Calculated properties

| compound | symmetry | case | functional | remark | result |
|---|---|---|---|---|---|
| IrCo7Ni2 | C2/m | (100) surface, 18.7 Å film | HSE06 | - | work function 4.49 eV |
| tetragonal LaAu₂In₂ | I4/mmm | - | vdW-DF2 | doubtful: it includes the strain energy of another functional's geometry | formation energy -0.37 eV/atom |